vdW-DF3-opt1 gives Cd2Pb2STe3 in P3m1 (remark: doubtful) an orientationally averaged effective hole mass (harmonic average) of 0.551 m_0.
optB88-vdW predicts that TaRhNiMn in I-4m2 has a calculated energy band gap of 0.00 eV.
PBEsol gives Cs2WO4 in I-42m a K0 of 15 GPa.
r²SCAN+rVV10 gives trigonal HgGeS in P3m1 (+1.2% isotropic strain within the (0001) plane) a strain-induced change in total energy of 1.501 meV/atom and a ⟨σ∥⟩ (tension positive) of 0.766 GPa.